Q: What does the study of a defect (r2SCAN, against HSE06's band edges) give for Sb_P in CdZnSi₂P₄ in I-4, #82?
A: The defect's formation energy in mid-gap, under the growth that favours it is 0.75 eV.

Task: estimate the the study of a defect (r2SCAN, against HSE06's band edges) result for Hᵢ in gamma-tellurium dioxide.
Answer: defect's formation energy in mid-gap, under the growth that favours it 0.50 eV